Within DFT-r2SCAN, Be2Rh2Ca (I4/mmm) is found to have a density of 5.90 g/cm³, a cohesive energy of 4.49 eV/atom and a states at Fermi level of 0.383 per eV per atom.

PuB6 (Pm-3m) was studied in DFT-r2SCAN, where its density equals 7.37 g/cm³, its energy above competing phases equals -57 meV/atom, its cohesive energy equals 6.28 eV/atom and its states at Fermi level equals 0.36 per eV per atom. Experimentally, it has a density of 7.25 g/cm³ (approximate).

Within DFT (LDA), IrYC (P4/mmm) is found to have a density of 10.25 g/cm³ and a states at Fermi level of 0.39 per eV per atom.

Within DFT-r2SCAN, SnPb2GeS4 (Cm) is found to have a density of 6.02 g/cm³, an energy above competing phases of 30 meV/atom and a cohesive energy of 3.59 eV/atom.

Within DFT-PBEsol, LiSnAsTe (Pca21) is found to have a density of 4.72 g/cm³.

Sr3Ti3O12B2 (P-62m) (no spin) was studied in DFT-r2SCAN, where its density equals 4.25 g/cm³ and its cohesive energy equals 6.50 eV/atom.

Ru3ScSi2 (P6/mmm) was studied in DFT-r2SCAN, where its density equals 7.27 g/cm³, its energy above competing phases equals 212 meV/atom, its cohesive energy equals 5.95 eV/atom and its states at Fermi level equals 0.63 per eV per atom.

Within DFT-PBEsol, Sr2Zn3 (Cmcm) is found to have a density of 4.64 g/cm³ and a states at Fermi level of 0.82 per eV per atom.

CsSb3Te2 (P-3m1) was studied in r2SCAN+rVV10, where its density equals 5.89 g/cm³, its energy above competing phases equals 96 meV/atom and its cohesive energy equals 2.69 eV/atom.

RhNiFe2 (I4/mmm) was studied in DFT-r2SCAN, where its density equals 9.10 g/cm³, its cohesive energy equals 4.97 eV/atom and its states at Fermi level equals 0.801 per eV per atom.

Within vdW-DF3-opt2, Zr4PSBr4 (P-3m1) is found to have a density of 5.40 g/cm³ and a states at Fermi level of 0.282 per eV per atom.

Zn2Si2O11P2 (C2) was studied in DFT-r2SCAN, where its density equals 2.89 g/cm³.

Within r2SCAN+rVV10, Cu3K3As2 (R-3m) is found to have a density of 3.99 g/cm³, an energy above competing phases of -6 meV/atom and a cohesive energy of 3.04 eV/atom.

TaAgS3 (Cmcm) was studied in DFT-r2SCAN, where its density equals 6.85 g/cm³, its energy above competing phases equals -2 meV/atom and its states at Fermi level equals 0.01 per eV per atom. Experimentally, TaAgS3 (phase not stated) has a density of 6.82 g/cm³ (orthorhombic, layered).

Within DFT-r2SCAN, SnAlAgLi6 (P3m1) (no spin) is found to have a density of 3.26 g/cm³, a cohesive energy of 2.43 eV/atom and a states at Fermi level of 0.322 per eV per atom.

Within DFT-r2SCAN, Tl2K (Fd-3m) is found to have a density of 7.36 g/cm³, an energy above competing phases of 59 meV/atom, a cohesive energy of 1.79 eV/atom and a states at Fermi level of 0.60 per eV per atom.

Within DFT-r2SCAN, Cs2PoF6 (P-3m1) is found to have a density of 5.26 g/cm³, an energy above competing phases of -15 meV/atom and a cohesive energy of 3.71 eV/atom.

Within DFT-r2SCAN, BiAgO3 (R-3c) is found to have a density of 8.89 g/cm³, an energy above competing phases of 69 meV/atom, a cohesive energy of 3.39 eV/atom and a states at Fermi level of 0.15 per eV per atom. In the lab, BiAgO3 (ilmenite-type, R-3) shows a density of 8.18 g/cm³ (296 K, from unit cell, neutron powder diffraction).

TaOs2Zn (Fm-3m) was studied in DFT-r2SCAN, where its density equals 17.56 g/cm³, its cohesive energy equals 6.56 eV/atom and its states at Fermi level equals 0.665 per eV per atom.

Within DFT-r2SCAN, SnHfSr2O6 (R-3) is found to have a density of 7.00 g/cm³, an energy above competing phases of -5 meV/atom and a cohesive energy of 6.10 eV/atom.

Within DFT-r2SCAN, Sn2AgLi2 (I4_1/amd) is found to have a density of 5.67 g/cm³, an energy above competing phases of -27 meV/atom, a cohesive energy of 2.83 eV/atom and a states at Fermi level of 0.22 per eV per atom.

Within DFT-PBEsol, Ba2RbSi2Cl (Cmmm) is found to have a density of 3.81 g/cm³ and a states at Fermi level of 0.17 per eV per atom.

Zn3BO3As (R3c) was studied in DFT-r2SCAN, where its density equals 5.08 g/cm³, its energy above competing phases equals 148 meV/atom and its cohesive energy equals 4.12 eV/atom.

Within DFT-r2SCAN, ZnMg (Pm-3m) is found to have a density of 4.29 g/cm³, an energy above competing phases of 55 meV/atom, a cohesive energy of 1.66 eV/atom and a states at Fermi level of 0.29 per eV per atom.

Within DFT-r2SCAN, Zr2CaN3 (P-3m1) is found to have a density of 5.72 g/cm³, an energy above competing phases of -12 meV/atom and a states at Fermi level of 0.19 per eV per atom.

Within DFT-r2SCAN, SrPt3B2 (P6/mmm) is found to have a density of 13.27 g/cm³, an energy above competing phases of 139 meV/atom, a cohesive energy of 5.75 eV/atom and a states at Fermi level of 0.27 per eV per atom.

Within DFT-r2SCAN, Cu2GeTe2 (P-3m1) is found to have a density of 6.85 g/cm³, an energy above competing phases of 149 meV/atom and a cohesive energy of 3.20 eV/atom.

delafossite-type TaCuN2 was studied in DFT-r2SCAN, where its density equals 9.14 g/cm³, its energy above competing phases equals 147 meV/atom and its cohesive energy equals 6.04 eV/atom.

CrScC2 (P6_3/mmc) was studied in DFT-PBE, where its density equals 4.86 g/cm³, its energy above competing phases equals -3 meV/atom, its cohesive energy equals 6.35 eV/atom and its states at Fermi level equals 0.46 per eV per atom.

BiAuO3 (P-1) was studied in r2SCAN+D4, where its density equals 9.98 g/cm³.

Within DFT-r2SCAN, Cs3OF (R-3) is found to have a density of 4.54 g/cm³ and a cohesive energy of 2.94 eV/atom.

BeRb2SiO4 (F-43m) was studied in DFT-r2SCAN, where its density equals 4.20 g/cm³, its energy above competing phases equals -11 meV/atom and its cohesive energy equals 5.29 eV/atom.